Calculated properties

CCSD(T) at the basis limit run on isolated H3Si–OH molecule finished: Si–O BDE = 5.320 eV, E_rxn with atomic fluorine = -1.211 eV, energy change on reaction with one CF radical = -2.237 eV
CCSD(T) at the basis limit run on isolated F2(HO)Si–OCH3 molecule finished: Si–O BDE = 5.549 eV
CCSD(T) at the basis limit run on isolated F2(HO)Si–OSiF3 molecule finished: Si–O BDE = 6.655 eV
CCSD(T) at the basis limit run on H2FSi-OSiH3 finished: Si–O BDE = 6.070 eV, E_rxn with atomic fluorine = -0.880 eV, energy change on reaction with one CF radical = -1.756 eV